Simulation summary

With r2SCAN, we obtain for monoclinic NaBr2ClO2 [C2] a net magnetic moment of 0.0 μB/atom. With r2SCAN with independent particles and HSE06's gap, we obtain for orthorhombic LuSBr [Pmmn] an electronic permittivity by independent particles of 4.32, a Abbe number of 20.0, a spread of the onset of absorption between polarisations of 0.16 eV and an absorption coefficient at 589 nm of 0.00 per μm. With r2SCAN+rVV10, we obtain for monoclinic LiGe2Br5 [C2/c] a net magnetic moment of 0.0 μB/atom. Calculations on monoclinic SnPb2GeS4 [Cm] with r2SCAN yield a density-of-states mass of the electrons of 0.51 mₑ, an electron mass in the lightest direction of 0.11 mₑ, an electron mass in the heaviest direction of 1.34 mₑ, an electrons' distance to the next band at their edge of 2.04 eV, a density-of-states mass of the holes of 2.05 mₑ and a hole mass in the lightest direction of 0.52 mₑ. Calculations on rhombohedral RhNaS2 [R-3m] (temperature: 300) with Boltzmann equation in r2SCAN yield a mean lattice thermal conductivity at 300 K by the Boltzmann equation in r2SCAN of 9.82 W/(m K), a lattice thermal conductivity in r2SCAN at 300 K in the worst direction of 2.82 W/(m K), a ratio of the lattice thermal conductivity in r2SCAN at 300 K in the best direction to that in the worst of 4.7, a mean width of the phonons, as a share of their frequency, in r2SCAN at 300 K of 1.6 % and a share of the lattice thermal conductivity that is tunnelling between modes at 300 K by the Boltzmann equation in r2SCAN of 1 %. With r2SCAN+U, we obtain for γ-FeLiO2 [I4_1/amd] a density of 4.40 g/cm³ and an energy above competing phases of -60 meV/atom. In the lab, FeLiO2 (cubic, Fm-3m) shows a density of 4.368 g/cm³ (single crystal). Calculations on tetragonal ZrScN [I4_1md] with r2SCAN yield a net magnetic moment of 0.0 μB/atom. Calculations on tetragonal AlNa2BS4 [I-4] with r2SCAN+rVV10 yield a net magnetic moment of 0.0 μB/atom. With r2SCAN, we obtain for BaAgCuGeS4 [I-4] a volume of 22 Å³/atom. Calculations on rhombohedral MoTi6Ge [R-3m] with r2SCAN yield a net magnetic moment of 0.6 μB/atom. Calculations on tetragonal CdCu2Br4 [I-4] with r2SCAN yield a Fröhlich coupling α of the electrons of 1.41, a binding of the electrons' large polaron of 22.1 meV, a Fröhlich coupling α of the holes of 3.69, a binding of the holes' large polaron of 60.3 meV, a mean energy of the longitudinal polar phonons of 15 meV and an electronic permittivity behind the polarons of 4.37. Calculations on tetragonal Ag2Sc [I4/mmm] with PBEsol yield a phonon-limited resistivity at 300 K of 9 μΩ cm. Calculations on rutile TaO2 [P4_2/mnm] with r2SCAN yield a least plasma energy over polarisations of 2.98 eV, a share of sunlight that a flat surface absorbs of 53 %, a plasmonic quality −ε1/ε2 at 633 nm of 1.06, a reflectance at 633 nm of 36 %, a transmittance of daylight through a film 10 nm thick of 88 % and a contrast of the reflectance between polarisations at 633 nm of 81 points. With r2SCAN+rVV10, we obtain for orthorhombic Hg2Cs [Imma] a formation energy of -0.3 eV/atom. With r2SCAN+rVV10, we obtain for tetragonal Ga2ZnSiP4 [I-42m] (remark: without LO-TO splitting) a highest zone-center phonon frequency of 478 cm-1. Calculations on triclinic GaBi8B23S48 [P1] with r2SCAN+rVV10 yield a volume of 22 Å³/atom.